Simulation summary

Ga₅Mn₂Sc in I4/mmm (spins alternating (101) planes) was studied in DFT (r2SCAN), where its density of states within about 0.4 eV of the Fermi level equals 0.584 states/eV per atom and its largest spin moment on one atom equals 3.248 μB.
Within hybrid DFT (HSE06), Al₆HfTiTl₄ in I-42m is found to have a density of states within about 0.4 eV of the Fermi level of 0.343 states/eV per atom.
Within DFT (r2SCAN), N₃Sc₂Ti in Cmcm is found to have a density of states within about 0.4 eV of the Fermi level of 0.224 states/eV per atom.
Within optB88-vdW, C14 Laves phase Cr₂Ti (-3% biaxial strain in the (0001) plane) is found to have a density of states within about 0.4 eV of the Fermi level of 0.870 states/eV per atom.